Simulation summary

Formula & Symmetry & Theory & Lowest optical phonon at the zone centre (negative if imaginary) [cm⁻¹] \\
\hline
In₂GaSb₃ (indium gallium antimonide) & I-4m2 & PBEsol+D3 & 35.00 \\